adsorbed HCOO on the (100) surface of iridium (simulation cell of 1.19 nm² in the surface plane) was studied in r2SCAN+rVV10//rev-vdW-DF2 (remark: at best metastable in rev-vdW-DF2; a forced packing, past saturation), where its mean energy of formation per adspecies at a surface density of 11.8 nm⁻², relative to H₂O(g), CH₄(g) and H₂(g) equals 2.53 eV. a layer of adsorbed 2,4-pentanedionate on the Al-terminated (10-11) facet of Ni₂Al₃ (1.21 nm² cell, acac: acetylacetonate) was studied in r2SCAN+rVV10//rev-vdW-DF2 (remark: not checked against measurements; the surface itself rearranges; a forced packing, past saturation), where its mean energy of formation per adspecies at a surface density of 5.0 nm⁻², relative to CH₄(g), H₂O(g) and H₂(g) equals 4.87 eV.